First-principles data

formula  space group  theory  result
Ag7Ga2  P-3m1  DFT-r2SCAN  unit-cell parameter a 4.578 angstrom; cell length c 8.465 angstrom; ρ_calc 9.667 g/cm^3; avg. NN distance rNN 2.746 angstrom; min. Ag–1NN distance 2.700 angstrom; maximum distance from Ag to its first-shell neighbors 3.432 angstrom
NbS2H  R3m  r2SCAN+D3(BJ)  unit-cell parameter a 3.324 angstrom; cell length c 18.78 angstrom; ρ_calc 4.383 g/cm^3; avg. NN distance rNN 2.218 angstrom